Computed values

| Compound | System | Method | Remark | Result |
|---|---|---|---|---|
| amorphous phase of GeSe2 | reaction Ge-Se + H2S → Ge-SH + H-Se of one molecule with one Ge-Se bond, in the transition-state structure for one 2.4 Å bond of the attacked GeSe4 unit, selected for a low-energy TS, the leaving Se bridging 2 Ge at an angle of 81° | r²SCAN+rVV10 | a learned potential made the glass | QTAIM charge of the attacked Ge center 1.03 e; partial charge (Bader) on the leaving Se -0.60 e; Bader charge on the S atom of the molecule -0.12 e; net Bader charge on the transferring H 0.19 e |
| amorphous phase of GeS2 | reaction Ge-S + H2S → Ge-SH + H-S of one molecule with one Ge-S bond, in the transition-state structure for one 2.15 Å bond of the attacked GeS3 unit, selected for a low-energy TS, the leaving S bridging 2 Ge at an angle of 105° | r²SCAN+rVV10 | a learned potential made the glass; the attacked bond doesn't fully break | QTAIM charge of the attacked Ge center 1.36 e; partial charge (Bader) on the leaving S -0.59 e; Bader charge on the S atom of the molecule -0.23 e; net Bader charge on the transferring H 0.26 e |
| amorphous phase of GeSe | reaction Ge-Ge + H2S → Ge-SH + H-Ge of one molecule with one Ge-Ge bond, at one 2.59 Å bond picked for a low transition state, with the attacked Ge bonded to 3 Se and 1 Ge, and the leaving Ge to 2 Se and 2 Ge at angles of 95°, 100° and 168° to the bond, in the product | r²SCAN+rVV10 | a learned potential made the glass; other bonds change too | QTAIM charge of the attacked Ge center 0.76 e; partial charge (Bader) on the leaving Ge 0.82 e; Bader charge on the S atom of the molecule -0.44 e; net Bader charge on the transferring H -0.27 e |
| amorphous GeO2 | reaction Ge-O + CH3OH → Ge-OCH3 + H-O of one molecule with one Ge-O bond, at one 1.76 Å bond picked as typical, with the attacked Ge bonded to 4 O, and the leaving O to 2 Ge at an angle of 116° to the bond, in the product | r²SCAN+rVV10 | a learned potential made the glass | QTAIM charge of the attacked Ge center 2.48 e; partial charge (Bader) on the leaving O -1.22 e; Bader charge on the O atom of the molecule -1.18 e; net Bader charge on the transferring H 0.64 e |